DFT results

GeSb2STe3 in R3m by DFT-r2SCAN -> calculated E_gap (HOMO-LUMO) 0.061 eV
cubic BaZrO3 in Pm-3m, In substituting for Zr, 1 in 8 by r²SCAN+rVV10 -> calculated E_gap (HOMO-LUMO) 0.000 eV
Pb2SSe in P4/mmm by DFT-PBEsol -> calculated E_gap (HOMO-LUMO) 0.072 eV
BeZrSi in P6_3/mmc by DFT-HSE06 -> calculated E_gap (HOMO-LUMO) 0.000 eV
2H-LiNbS2 in P63/mmc, neutral Li-on-Nb antisite, 32-atom cell by DFT (LDA) -> calculated E_gap (HOMO-LUMO) 0.000 eV
W2SSe3 in Pmn2_1, S_W^0 (next to 6 Se), 24-atom host supercell by DFT-HSE06 (remark: doubtful: the k-points may have missed a band edge, or a crossing of bands) -> calculated E_gap (HOMO-LUMO) 0.264 eV
marcasite-type RuP2 in Pnnm, Mn substituting for Ru, 1 in 8 by DFT-PBE -> calculated E_gap (HOMO-LUMO) 0.000 eV
Ge3Si12P in P1, intermediate pair by GFN1-xTB (tight binding) -> calculated E_gap (HOMO-LUMO) 0.000 eV
Ga3InSe2S2 in P3m1, Va_Se^0 (site 1 of 2), 32-atom host supercell by PBEsol+D3(BJ) -> calculated E_gap (HOMO-LUMO) 0.266 eV
zincblende ZnS, Cu_Zn, 12.5% Cu substitution by PBE+D3(BJ) -> calculated E_gap (HOMO-LUMO) 0.000 eV
InSb in P3m1, O_Sb, sublattice concentration 1/18 by DFT-PBEsol -> calculated E_gap (HOMO-LUMO) 0.000 eV
α-Ge, B_Ge, sublattice concentration 1/54 by DFT (LDA) -> calculated E_gap (HOMO-LUMO) 0.000 eV
RuSc2LaO6 in R3, N_O (3-fold site), sublattice concentration 1/24 by PBE0+D3(BJ)-ATM -> calculated E_gap (HOMO-LUMO) 2.925 eV, M_tot per cell 5 Bohr magnetons, maximum spin magnetic moment on a single atom 0.950 Bohr magnetons
Al2NP in R3m, Ge substituting for P, 7.69% Ge by PBEsol+D3 -> calculated E_gap (HOMO-LUMO) 0.000 eV
Zr2TiHfSi4O16 in C2, Va_O^0 (site 3 of 8), 24-atom host supercell by PBE0 -> calculated E_gap (HOMO-LUMO) 2.702 eV
In2Ga3AlSb6 in Pmm2, Te substituting for Sb (site 2 of 4), 1 in 12 by DFT-PBEsol -> calculated E_gap (HOMO-LUMO) 0.000 eV
W4S5Se3 in Cm, Sb_W (site 2 of 4), 25% Sb substitution by DFT (LDA) -> calculated E_gap (HOMO-LUMO) 0.000 eV
SnSiS4 in P-4m2, Si_S^0 (next to 2 Si), 24-atom host supercell by DFT (LDA) -> calculated E_gap (HOMO-LUMO) 0.147 eV
CuPt-ordered In2PAs in R3m, Pb substituting for In (next to 1 As and 3 P), 1 in 14 by DFT-r2SCAN -> calculated E_gap (HOMO-LUMO) 0.000 eV
hexagonal BaI2, Te_I (11-fold site), 5.56% Te substitution by PBE0 -> calculated E_gap (HOMO-LUMO) 2.245 eV, M_tot per cell 1 Bohr magnetons, maximum spin magnetic moment on a single atom 0.431 Bohr magnetons
FeSbO4 in Cmmm, Cl substituting for O (next to 1 Fe and 2 Sb), 1 in 16 by DFT (LDA) -> calculated E_gap (HOMO-LUMO) 0.000 eV
Ti2N2O in Cmc2_1, Va_N^0, 30-atom host supercell by r²SCAN0 -> calculated E_gap (HOMO-LUMO) 1.728 eV, M_tot per cell 1 Bohr magnetons, maximum spin magnetic moment on a single atom 0.177 Bohr magnetons
Ga2InBP4 in Pmm2, Zn_Ga (site 2 of 2), 12.5% Zn substitution by DFT (LDA) -> calculated E_gap (HOMO-LUMO) 0.000 eV
ZrSiTe in P4/nmm, Va_Zr^0, 24-atom host supercell by AM05 -> calculated E_gap (HOMO-LUMO) 0.000 eV
HgKAs in P6_3/mmc, Al_Hg, sublattice concentration 1/8 by DFT-r2SCAN -> calculated E_gap (HOMO-LUMO) 0.000 eV
wurtzite SiGe in P6_3mc, In_Si, 12.5% In substitution by DFT-PBE -> calculated E_gap (HOMO-LUMO) 0.000 eV
BiSb3SeTe5 in Cm, Va_Te^0 (site 4 of 5), 30-atom host supercell by optB88-vdW -> calculated E_gap (HOMO-LUMO) 0.156 eV
Al2In2AsPSb2 in Pmm2, Sn_Al (next to 2 P and 2 Sb), 12.5% Sn substitution by PBE+D3 -> calculated E_gap (HOMO-LUMO) 0.000 eV
AlGa2AsSb2 in P2_1, Ge_Ga (next to 4 Sb), sublattice concentration 1/8 by WC -> calculated E_gap (HOMO-LUMO) 0.000 eV
skutterudite CoSb3, Pd_Co, sublattice concentration 1/8 by DFT-r2SCAN (remark: doubtful: the moment doesn't fit the electron count, so bands are partly filled on this k-mesh) -> calculated E_gap (HOMO-LUMO) 0.000 eV
SnGeSSe in Pmn2_1, Sb_S, 25% Sb substitution by rev-vdW-DF2 -> calculated E_gap (HOMO-LUMO) 0.000 eV
Ba2Sr2MoRuO8 in Amm2, neutral Ba-on-Sr antisite (site 2 of 2), 28-atom cell by DFT-PBEsol -> calculated E_gap (HOMO-LUMO) 0.165 eV